DFT results

| Crystal | Symmetry | System | Functional | Remark | Result |
|---|---|---|---|---|---|
| vanadium(III) chloride (VCl3) | P-1 | - | r²SCAN+U+rVV10 | - | layer thickness between outermost atomic planes 2.74 Å; stacking period per layer in the parent crystal 5.77 Å; shortest interlayer contact distance d_min 3.61 Å |
| TiO2-II | Pbcn | Cl on O's site | r²SCAN with HSE06 band edges | further charges may be stable | unpaired electron count at charge +1 0.00; unpaired electron count at charge 0 1 |
| C3H8Cl5N2NaO2Os | P-1 | (001) face, top layer H, then C, H, a half layer of C, a half layer of H, a half layer of C, N, N and H, from the bulk band edges | HSE | - | CBM depth below vacuum 3.18 eV |
| V4SiSe4S4 | F-43m | (100) face, top layer 2 Se, then 2 S | r²SCAN | - | computed forbidden gap width at the crystal surface 0.28 eV |
| thallium(III) fluoride (TlF3) | Pnma | (031) face, top layer 0.5 F (out of 2 F), then a half layer of F, 0.5 F (out of 2 F), a half layer of Tl, a half layer of Tl, 1.5 F (out of 2 F), a half layer of F, F, 1.5 F (out of 2 F) and Tl, from the bulk band edges | HSE | - | ionisation energy 11.64 eV |
| xifengite (Fe5Si3) | - | (10-10) face, top layer Si, then Fe | r²SCAN | - | displacement of surface silicon atoms away from the middle of the slab 0.13 Å |
| 4H-silicon carbide | - | phosphorus–chlorine complex (PSi–ClC) | r²SCAN | Cl_C–P_Si(+4) may not be converged | E_bind for Cl_{C}••• + P_{Si}• -> (Cl_{C}-P_{Si})•••• (energy released on pairing) -1.92 eV |
| Cu2BeSiS4 | I-42m | substitutional aluminum on the beryllium site (AlBe), at the defect's most favorable μ limit | r²SCAN with HSE06 band edges | - | formation energy in the +1 charge state with the Fermi level at the valence band maximum -0.32 eV; formation energy in the -1 charge state with the Fermi level at the valence band maximum 4.11 eV |
| luzonite-type InGa3N4 | - | hydrogen at an interstitial site (H_{i}) | DD-RSH-CAM | - | (+/0) donor level above the valence band 2.38 eV; donor ionization energy (+/0) 0.02 eV |
| CsCdAsSe3 | P21/c | substitutional tin on the arsenic site (SnAs), at the defect's most favorable μ limit | r²SCAN+rVV10 with HSE06 band edges | - | formation energy in the +1 charge state with the Fermi level at the valence band maximum 0.30 eV; formation energy in the 0 charge state with the Fermi level at the valence band maximum 0.81 eV; formation energy in the -1 charge state with the Fermi level at the valence band maximum 2.06 eV |
| Ta3NbS8 | R-3m | - | r²SCAN+rVV10 | - | V/N 19.9 Å³/atom |
| potassium periodate (KIO4) | I41/a | substitutional fluorine on the oxygen site (FO) | r²SCAN with HSE06 band edges | - | unpaired electron count at charge +1 0.00; unpaired electron count at charge 0 1; unpaired electron count at charge -1 0.00 |